First-principles data

With PBEsol, we obtain for neutral V_Ga (12-fold site) in Ga₅ZnSc [P4/mmm] (28-atom cell) a near-Fermi-level density of states (DOS, window half-width ≈ 0.4 eV) of 0.363 states/eV per atom.
With r2SCAN, we obtain for neutral V_Sb (site 6 of 7) in AlGa₅InSb₇ [Cm] (28-atom cell, from the pure elements) a formation enthalpy of 3.2 eV.
With r2SCAN, we obtain for the (010) surface plane of HgK₂Cl₄ [C2/m] (10.4 Å film) an ionisation energy of 7.3 eV.
With HSEsol, we obtain for GaMn₃Hf₂ [P6₃/mmc] a calculated band gap of 0.0 eV.
With HSE06, we obtain for the (010) surface plane of RbCl₂F [Cm] (9.2 Å film) an E_surf of 0.1 J/m^2.
Calculations on the (100) surface plane of ordered Mg₀.₅Cd₀.₅S [Pna2₁] (3.5 Å film) with HSEsol yield an E_vac − E_CBM of 3.0 eV.
Calculations on NaSO₂Br [P2₁/m] with PBEsol yield an a-axis length of 5.505 Å, a cell length b of 5.679 Å and a c lattice constant of 6.844 Å.
Calculations on the (101̄0) surface plane of In₃NiRh₂Mg₃ [P6̄2m] (19.6 Å film) with r2SCAN yield a near-Fermi-level density of states (DOS, window half-width ≈ 0.2 eV) of 0.432 states/eV per atom.
Calculations on a thin film exposing the (100) face of Ga₃Pt₂Mg₄ (about 14 Å thick (on the ordered crystal's own axes), with Li for the outermost Mg) with PBEsol yield a near-Fermi-level density of states (DOS, window half-width ≈ 0.2 eV) of 0.388 states/eV per atom.
Calculations on the (110) surface plane of Cu₂CoRu [P4/mmm] (8.8 Å film) with PBEsol yield a mean nearest-neighbour (NN) spacing of 2.439 Å, an extent of the slab's atomic coordinates along the surface normal of 7.057 Å and a smallest interatomic separation of 2.348 Å.
Calculations on the (100) surface plane of NiCs₂Br₅ [I4mm] (11.3 Å film) with HSE06 yield an E_vac − E_CBM of 5.8 eV.
Calculations on the (010) surface plane of ordered Mg₀.₇₅Zn₀.₂₅O [Cm] (6.6 Å film) with HISS (remark: doubtful: it includes the strain energy of another functional's geometry) yield an E_surf of 1.4 J/m^2.
With LDA, we obtain for neutral V_Sr in BiAgSr₂ [Fm3̄m] (32-atom cell) a calculated gap between the highest occupied and lowest unoccupied levels of 0.000 eV.
With r2SCAN, we obtain for Pb_Al (3-fold site) in Al₃Ir [P6₃/mmc] (1.85% Pb) a near-Fermi-level density of states (DOS, window half-width ≈ 0.4 eV) of 0.157 states/eV per atom.
Calculations on Pd5Cu4 [I4/mmm] with SOGGA yield a calculated band gap of 0.0 eV.
With PET-OMat-S (machine-learned potential), we obtain for Ti4CuAg5 [Amm2] an average volume per atom of 17 Å3/atom.